Calculated properties

## Ta2TiSiC4 (space group P3m1)
DFT-PBEsol results
average volume per atom: 12.7 Å^3/atom

## MgLa2Ir3Ge4 (magnesium lanthanum iridium germanide) (space group C222), antimony on the germanium site (site 1 of 3), 1 in 12
DFT-PBEsol results
substitution energy E_sub: 0.49 eV

## Sr2Y2Au2Se3S3 (space group Pm)
hybrid DFT (HSE06) results
average distance from Se to its 5 nearest neighbors: 2.968 Å
average distance from S to its 5 nearest neighbors: 2.812 Å

## TaWS3Te (space group P1), neutral Te-on-Ta antisite (6-fold site), 24-atom cell, from the pure elements
hybrid DFT (HSE06) results
remark: doubtful: it includes the strain energy of another functional's geometry
formation enthalpy: 6.46 eV

## CdSbP (space group C2), (100) face, 4.4 Å film
HISS results
theoretical min. direct gap: 1.811 eV

## FeCo5Ni12 intermetallic (space group Cmmm), (010) face, 10.5 Å film
DFT (r2SCAN) results
net spin moment: 1.15 Bohr magnetons per atom

## BaThSb2 (barium thorium antimonide) (space group R-3m)
DFT-PBEsol results
unit-cell parameter a: 4.615 Å
length of lattice vector c: 23.60 Å
density ρ: 7.014 g/cm³
nearest-neighbor distance averaged over all atoms: 3.244 Å
shortest interatomic distance: 3.170 Å

## Hg2Zn3Se4Te (space group R3m), (010) surface, 8.4 Å film
DFT (r2SCAN) results
theoretical min. direct gap: 1.350 eV